Computed values

According to HISS, Cd5MgS2Te4 [P3m1] has an elastic constant C13 of 32.48 GPa, an elastic constant C33 of 81.15 GPa, an elastic constant C44 of 13.96 GPa, a Poisson's ratio (Hill average) of 0.345, a longitudinal speed of sound in a polycrystal of 3.637 km/s and a transverse speed of sound in a polycrystal of 1.767 km/s.
According to DFT (LDA), RuNb2 [I4/mmm] has an elastic constant C13 of 171.2 GPa, an elastic constant C33 of 362.3 GPa, an elastic constant C44 of 74.87 GPa, a Poisson's ratio (Hill average) of 0.380, a longitudinal speed of sound in a polycrystal of 5.705 km/s and a transverse speed of sound in a polycrystal of 2.514 km/s.
At the DFT-PBEsol level, O3-NaScO2 [R-3m] shows an elastic constant C13 of 40.43 GPa, an elastic constant C33 of 175.3 GPa, an elastic constant C44 of 51.37 GPa, a Poisson's ratio (Hill average) of 0.223, a longitudinal speed of sound in a polycrystal of 7.694 km/s and a transverse speed of sound in a polycrystal of 4.595 km/s.
According to DFT-PBEsol, Ga2CO [I-42d] has an elastic constant C13 of 117.8 GPa, an elastic constant C33 of 240.9 GPa, an elastic constant C44 of 109.5 GPa, a Poisson's ratio (Hill average) of 0.285, a longitudinal speed of sound in a polycrystal of 6.641 km/s and a transverse speed of sound in a polycrystal of 3.639 km/s.
According to DFT-PBEsol, ordered Cd0.6Mg0.4S0.2Te0.8 [R3m] has an elastic constant C13 of 29.03 GPa, an elastic constant C33 of 67.95 GPa, an elastic constant C44 of 11.45 GPa, a Poisson's ratio (Hill average) of 0.355, a longitudinal speed of sound in a polycrystal of 3.487 km/s and a transverse speed of sound in a polycrystal of 1.655 km/s.
According to DFT-PBEsol, Sn3Ga3Sr2BaH3 [R3] has an elastic constant C13 of 21.05 GPa, an elastic constant C33 of 51.90 GPa, an elastic constant C44 of 33.32 GPa, a Poisson's ratio (Hill average) of 0.195, a longitudinal speed of sound in a polycrystal of 3.967 km/s and a transverse speed of sound in a polycrystal of 2.441 km/s.
According to DFT-PBEsol, BaNaP [P4/nmm] has an elastic constant C13 of 24.41 GPa, an elastic constant C33 of 51.93 GPa, an elastic constant C44 of 17.22 GPa, a Poisson's ratio (Hill average) of 0.262, a longitudinal speed of sound in a polycrystal of 4.015 km/s and a transverse speed of sound in a polycrystal of 2.282 km/s.
At the DFT-PBEsol level, MgRaAsH [P3m1] shows an elastic constant C13 of 23.51 GPa, an elastic constant C33 of 42.27 GPa, an elastic constant C44 of 32.67 GPa, a Poisson's ratio (Hill average) of 0.231, a longitudinal speed of sound in a polycrystal of 3.579 km/s and a transverse speed of sound in a polycrystal of 2.117 km/s.
At the DFT (LDA) level, Cd5OSe4 [I-4m2] shows an elastic constant C13 of 62.21 GPa, an elastic constant C33 of 68.46 GPa, an elastic constant C44 of 17.05 GPa, a Poisson's ratio (Hill average) of 0.402, a longitudinal speed of sound in a polycrystal of 3.805 km/s and a transverse speed of sound in a polycrystal of 1.541 km/s.
At the DFT (LDA) level, BiIr2Zr2Sb [P-4m2] shows an elastic constant C13 of 119.0 GPa, an elastic constant C33 of 253.7 GPa, an elastic constant C44 of 70.57 GPa, a Poisson's ratio (Hill average) of 0.314, a longitudinal speed of sound in a polycrystal of 4.663 km/s and a transverse speed of sound in a polycrystal of 2.427 km/s.
According to DFT-PBEsol, ordered Mg0.125Hg0.25Zn0.625S [P3m1] has an elastic constant C13 of 47.02 GPa, an elastic constant C33 of 128.4 GPa, an elastic constant C44 of 21.89 GPa, a Poisson's ratio (Hill average) of 0.337, a longitudinal speed of sound in a polycrystal of 4.552 km/s and a transverse speed of sound in a polycrystal of 2.257 km/s.
At the LDA+U level, VCu3O3Te [R3m] shows an elastic constant C13 of 33.29 GPa, an elastic constant C33 of 32.80 GPa, an elastic constant C44 of 27.02 GPa, a Poisson's ratio (Hill average) of 0.305, a longitudinal speed of sound in a polycrystal of 3.457 km/s and a transverse speed of sound in a polycrystal of 1.832 km/s.
At the DFT-PBEsol level, GaRhPdTi [I-4m2] shows an elastic constant C13 of 162.4 GPa, an elastic constant C33 of 288.7 GPa, an elastic constant C44 of 80.67 GPa, a Drude plasma energy (mean over directions) of 2.008 eV, a Drude plasma energy (in the basal plane) of 1.554 eV and a Drude plasma energy (along c) of 2.695 eV.
At the DFT-PBEsol level, Sr2PdH4 [I4/mmm] shows an elastic constant C13 of 24.04 GPa, an elastic constant C33 of 77.24 GPa, an elastic constant C44 of 16.72 GPa, a Poisson's ratio (Hill average) of 0.270, a longitudinal speed of sound in a polycrystal of 3.918 km/s and a transverse speed of sound in a polycrystal of 2.200 km/s.
According to DFT-PBEsol, RbRhSe2 [R3m] has an elastic constant C13 of 34.67 GPa, an elastic constant C33 of 79.98 GPa, an elastic constant C44 of 26.85 GPa, a Poisson's ratio (Hill average) of 0.281, a longitudinal speed of sound in a polycrystal of 3.994 km/s and a transverse speed of sound in a polycrystal of 2.204 km/s.
According to DFT-HSE06, ZnSiS3 [R-3] has an elastic constant C13 of 3.77 GPa, an elastic constant C33 of 12.29 GPa, an elastic constant C44 of 2.44 GPa and a Poisson's ratio (Hill average) of 0.272.